DFT results

| Crystal | System | Theory | Remark | Result |
|---|---|---|---|---|
| interstitial H near the interface of amorphous HfO2 on amorphous SiO2 | 0.5 Å into the amorphous SiO2 from interface 2, bonded to 1 O at charge +1, bonded to 1 Si at charge -1 | TASK | one site in one model; one charge is only metastable; the H stays a proton, with its electrons on the stack's own atoms; the same calculation in HSE06 missed its lab check | (+1/0) charge transition level above the VBM of amorphous HfO2 5.33 eV |
| O-vacancy defect near the interface of an amorphous HfO2 film on amorphous Al2O3 | 1.9 Å into the amorphous Al2O3 from interface 2, at a site bonded to 3 Al + 1 Hf | HSE06 | one site in one model; a nearby site is lower; a lower state of another sort isn't counted; not converged with the cell's size; a lower structure may be missing; this method missed its lab check | (+2/0) charge transition level above the VBM of amorphous HfO2 3.78 eV; E_c − E(+2/0), amorphous HfO2 1.78 eV; (+2/0) charge transition level above the VBM of amorphous Al2O3 3.61 eV; E_c − E(+2/0), amorphous Al2O3 1.83 eV |